HSE06 + spin-orbit coupling run on monoclinic CuSe2Cl in P2_1/c, no. 14, electrons finished: 600 K Seebeck coefficient when doped to 1e+18 carriers per cubic centimeter = -602 μV/K, 600 K Seebeck coefficient when doped to 1e+19 carriers per cubic centimeter = -405 μV/K, 600 K Seebeck coefficient when doped to 1e+20 carriers per cubic centimeter = -220 μV/K, 600 K Seebeck coefficient when doped to 1e+21 carriers per cubic centimeter = -82 μV/K
r²SCAN + spin-orbit coupling run on β-Cd3TeO6, holes (remark: The undoped crystal's own electrons and holes change the coefficient by 10 μV/K or more up to 10¹⁸ per cm³ at 900 K, and the second set's often at heavier doping and lower temperature too. Those values hang on the gap, and on giving electrons and holes the same relaxation time. r2SCAN usually makes a gap too narrow. HSE06 gives these bands a gap of 2.44 eV) finished: 600 K Seebeck coefficient when doped to 1e+18 carriers per cubic centimeter = 824 μV/K, 600 K Seebeck coefficient when doped to 1e+19 carriers per cubic centimeter = 625 μV/K, 600 K Seebeck coefficient when doped to 1e+20 carriers per cubic centimeter = 427 μV/K, 600 K Seebeck coefficient when doped to 1e+21 carriers per cubic centimeter = 229 μV/K